Simulation summary

crystal	space group	system	functional	remark	result
BiMg2Sr4P3	Cm, monoclinic	-	GGA-PBEsol	-	isotropic aggregate VP 4.349 km s⁻¹; aggregate shear-wave velocity VS 2.520 km s⁻¹; ΘD (elastic) 273.2 K
AlScGa2O6	R3, rhombohedral	-	HSE	-	calculated band-gap energy 5.6 eV
delafossite PdCoO2	R-3m	B substituting for Co, 1 in 7	r2SCAN+rVV10	-	substitution energy E_sub -0.4 eV
Pt5Ge2	C2/c	(110) surface, 9.9 Å film	HISS	-	workfunction 5.4 eV
NiRh3	Pm-3m, cubic	point defect Zn(Ni), site fraction 1/8	GGA-PBEsol	doubtful	net magnetic moment of the simulation cell (spin only) 13.2 Bohr magnetons
Al3Ru2	I4/mmm, tetragonal	point defect As(Ru), site fraction 1/10	r²SCAN	-	lattice parameter a 3.117 Å; unit-cell edge length c 14.21 Å; mean dopant–neighbour distance over the 14 closest atoms 2.863 Å; relative change in volume per atom 2.126 %
Al3CuZr3Si2	P31m, trigonal	point defect Si(Al) (q = 0), 54 atoms/cell	r²SCAN	-	density of electronic states g(E) within roughly 0.4 eV on either side of the Fermi level 0.368 states/eV per atom
Ti4Rh5Cu	P4/mmm	Au substituting for Cu, 1 in 4	GGA-PBEsol	-	density of electronic states g(E) within roughly 0.4 eV on either side of the Fermi level 0.850 states/eV per atom
CaO2 (calcium peroxide)	Pna21, orthorhombic	(100) facet, film thickness 14.0 Å	HSE	-	calculated minimum vertical band gap 3.905 eV
Ga2In4P3Sb3	C2, monoclinic	point defect Va(Ga) (q = 0), 24-atom host supercell, chemical potentials taken from the elemental phases	r2SCAN+SOC	doubtful: it includes the strain energy of another functional's geometry	defect formation enthalpy ΔHf 2.7 eV
CoPt5	Cmmm	(010) surface, 11.6 Å film	N12	doubtful: it includes the strain energy of another functional's geometry	surface energy γ 1.9 J/m^2
FeLa2NaO6	R-3, rhombohedral	point defect Sr(La), site fraction 1/6	r²SCAN	-	net magnetic moment of the simulation cell (spin only) 10 Bohr magnetons; maximum site-projected spin moment 2.480 Bohr magnetons
Zn2Ni3Ti	P4/mmm, tetragonal	(110) facet, film thickness 7.7 Å	r²SCAN	-	workfunction 4.4 eV
Sn4Tl4Ca4LiNa3	P-43m, cubic	-	r²SCAN	-	formation energy -0.4 eV/atom
Co3V	P63/mmc, hexagonal	-	PBEsol+DMFT	-	maximum long-time d-shell magnetic moment in the paramagnetic phase 0.214 Bohr magnetons; largest instantaneous d-shell magnetic moment 1.850 Bohr magnetons; mass enhancement factor 1.491
Sc3CP	Cmcm, orthorhombic	-	r2SCAN+D3(BJ)	-	density of electronic states g(E) within roughly 0.2 eV on either side of the Fermi level 0.738 states/eV per atom
RuTa2	P4/mmm, tetragonal	(101) facet, film thickness 12.1 Å	r²SCAN	-	surface energy γ 3.0 J/m^2
Hf3CrAl2C2	P3m1	Si substituting for C (next to 3 Cr and 3 Hf), 1 in 8	r²SCAN	-	lattice parameter a 3.254 Å; unit-cell edge length c 13.83 Å; mean dopant–neighbour distance over the 6 closest atoms 2.459 Å; relative change in volume per atom 2.498 %
Ba3Sr2In4	P-3m1	K substituting for Sr, 1 in 8	HSE	-	density of electronic states g(E) within roughly 0.4 eV on either side of the Fermi level 0.651 states/eV per atom
MgPSe3	R-3	-	r2SCAN+rVV10	doubtful: differences from other cells or methods may come from unequal k-meshes, smearings or other settings	hole effective mass (harmonic mean over directions) 0.834 m_0
Y3LaO6	Cm, monoclinic	-	LDA	-	hole effective mass (harmonic mean over directions) 1.049 m_0
Co9ThSi2	I41/amd, tetragonal	point defect Fe(Co) (10-fold site), site fraction 1/18	r²SCAN	-	density of electronic states g(E) within roughly 0.4 eV on either side of the Fermi level 0.942 states/eV per atom; spin polarization P close to the Fermi level -47.57 %; net magnetic moment of the simulation cell (spin only) 24.41 Bohr magnetons; maximum site-projected spin moment 2.739 Bohr magnetons
MnFeAu4Pd3	Cm	-	HSE	-	calculated band-gap energy 0.0 eV
Mo3V	-	(010)-oriented slab, parent-cubic {110} orientation, thickness of about 9 Å, with replacement of the outermost vanadium by titanium	r²SCAN	doubtful	density of electronic states g(E) within roughly 0.2 eV on either side of the Fermi level 0.855 states/eV per atom